lanthanum oxyselenide (I4/mmm); DFT (r2SCAN); magnetic moment 0.00 μB per atom
Lu₂Ni₂Sn (Immm); DFT (r2SCAN); resistivity ρ at 300 K 27.9 μΩ cm
K₂MgFeF₆ (Immm); r2SCAN+U (remark: the magnetic order is undecided); magnetic moment 0.00 μB per atom
LiYZn₄ (Cmmm); DFT-PBEsol; ΔEf -0.29 eV atom⁻¹
Sr₂PtGa (R3m); PBEsol with the coupling to phonons; γ 10.23 mJ/(mol K²)
Tm2Cd6Zn (P-1); DFT (r2SCAN); V/N 21.5 A^3/atom
Na5S2Br (P3m1); r2SCAN+rVV10; ΔEf -1.34 eV atom⁻¹
copper iodide (P4/nmm); DFT (r2SCAN); conduction-band effective mass 0.24 m_0 [experiment: CuI (F-43m): electron mass = 0.33 m_e]
lutetium oxysulfide (P-3m1); a calculation of effective masses (r2SCAN on HSE06's structure, without spin-orbit coupling); smallest principal effective mass of holes 0.69 m_0; effective hole mass mh* along the direction of largest mass 7.42 m_0; energy separation to the next band at the valence band maximum 0.00 eV; min[E_CB2(k) − E_CB1(k)] for k near the CBM (r2SCAN) 1.50 eV; smallest separation ΔE_min to the next band for near-edge hole states 0.00 eV
lithium oxide (Fm-3m); DFT (r2SCAN); effective hole mass mh* along the direction of largest mass 2.18 m_0; energy separation to the next band at the valence band maximum 0.00 eV; minimum interband spacing to the next-higher band over near-edge electron states 5.00 eV; smallest separation ΔE_min to the next band for near-edge hole states 0.00 eV
CaPtRh2O6 (C2/m); DFT (r2SCAN); V/N 13.0 A^3/atom
ordered Sr₀.₅Ca₀.₅Au (Fm-3m); DFT-PBEsol; magnetic moment 0.00 μB per atom
PdPt4Cd4 (I4/mmm); a learned potential, quasi-harmonic to first order, on a structure that the potential relaxed and DFT didn't; MLIP-predicted c-axis CTE at 300 K 11.4 ppm/K
lithium hexahydridoplatinate(IV) (Fm-3m); DFT (r2SCAN); V/N 8.3 A^3/atom
CaPd₂Si₂ (I4/mmm); DFT (r2SCAN); r2SCAN resistivity of a square wire of width 8 nm at 300 K 25.8 μΩ cm
Ra₃Mg₂Hg (P4/mmm); DFT-PBEsol; crystal density 6.33 g/cm^3; DOS at EF 0.65 per eV per atom